gaseous TaI5, name: tantalum pentaiodide; ωB97M-V//ωB97X-D3(BJ); energy change of the cation on relaxation from the neutral geometry (with rearrangement) -0.76 eV; ΔE_relax (anion, neutral geometry → anion geometry) -0.26 eV